DFT results

AlInO₃ (space group R32, No. 155), neutral oxygen vacancy defect (next to 2 Al and 2 In), 40 atoms per supercell by DFT (PBEsol) → mean outward shift of the defect site's first shell of neighbours -0.094 Å, largest shift of a host atom 0.366 Å
V₂MgO₆ (space group C2/m, No. 12), (010) face, film thickness 5.2 Å by DFT (PBEsol) → electron affinity 5.17 eV
ZnK₄P₂ (space group R-3m, No. 166), (11-20) face, film thickness 8.4 Å by HSE06@PBE → calculated band gap 0.93 eV
Ge₃Si₃N₈ (space group P-6, No. 174), carbon incorporated on the nitrogen sublattice (next to 1 Ge and 2 Si), site fraction 1/24 by revPBE (remark: doubtful: it includes the strain energy of another functional's geometry) → substitution energy 2.85 eV
InLiTe₂ (space group P3m1, No. 156) by DFT (PBEsol) → lowest optical phonon at the zone centre (negative if imaginary) 24.90 cm⁻¹
WSSe (space group P-3m1, No. 164), freestanding sheet, 3-layer-thick film by PBE+D3(BJ) (remark: doubtful) → ionization potential 4.46 eV
MgTa2O6 (space group P42/mnm), (001) surface, 18.4 Å film by PBE0@PBE → ionization potential 9.13 eV
AlGa₂In₂As₅ (space group Cm, No. 8), (010) face, film thickness 4.1 Å by HSE06@PBE → ionization potential 5.60 eV